First-principles data

Compound  Symmetry  Theory  Result
Mg₅In₂  Ibam, #72  DFT (r2SCAN)  percent change of axes for 1 percent of volume (a) 0.31; percent change of axes for 1 percent of volume (b) 0.36; percent change of axes for 1 percent of volume (c) 0.33
SrNb₄O₆  P4/mmm, #123  DFT (r2SCAN)  percent change of axes for 1 percent of volume (a) 0.30; percent change of axes for 1 percent of volume (c) 0.39
WNiP₂  P6₃/mmc, #194  DFT (r2SCAN)  percent change of axes for 1 percent of volume (a) 0.36; percent change of axes for 1 percent of volume (c) 0.29
Se2S  C2  r2SCAN+rVV10  percent change of axes for 1 percent of volume (a) 0.47; percent change of axes for 1 percent of volume (b) 0.59; percent change of axes for 1 percent of volume (c) -0.07
Zr4CuP  P4/mcc  DFT (r2SCAN)  percent change of axes for 1 percent of volume (a) 0.31; percent change of axes for 1 percent of volume (c) 0.38
Sr₃Sc(BO₃)₃  R3̄, #148  DFT (r2SCAN)  percent change of axes for 1 percent of volume (a) 0.39; percent change of axes for 1 percent of volume (c) 0.22
La2SnS5  Pbam  DFT (r2SCAN)  percent change of axes for 1 percent of volume (a) 0.49; percent change of axes for 1 percent of volume (b) 0.33; percent change of axes for 1 percent of volume (c) 0.18
LaCoC₂  Cc, #9  DFT (r2SCAN)  percent change of axes for 1 percent of volume (a) 0.36; percent change of axes for 1 percent of volume (b) 0.37; percent change of axes for 1 percent of volume (c) 0.27
Hf₅GaSn₃  P6₃/mcm, #193  DFT (r2SCAN)  percent change of axes for 1 percent of volume (a) 0.33; percent change of axes for 1 percent of volume (c) 0.34
La₃Mn₂Sb₃O₁₄  R3̄m, #166  r2SCAN+U  percent change of axes for 1 percent of volume (a) 0.34; percent change of axes for 1 percent of volume (c) 0.31
BiTa₃O₉  P2₁/m, #11  DFT (r2SCAN)  percent change of axes for 1 percent of volume (a) 0.24; percent change of axes for 1 percent of volume (b) 0.33; percent change of axes for 1 percent of volume (c) 0.43
FeB-type manganese monoboride  Pnma, #62  DFT (r2SCAN)  percent change of axes for 1 percent of volume (a) 0.43; percent change of axes for 1 percent of volume (b) 0.26; percent change of axes for 1 percent of volume (c) 0.31